{"compound": "monoclinic Li2 S3 Sc1 Se1 Y1", "space_group": "No. 6", "method": "r²SCAN", "cell parameter a [Å]": 6.610, "unit-cell parameter b [Å]": 3.838, "unit-cell parameter c [Å]": 6.677, "density [g/cc]": 3.375, "average nearest-neighbor distance ⟨dNN⟩ [Å]": 2.644, "angle between the a and c axes of the conventional cell [deg]": 110.3}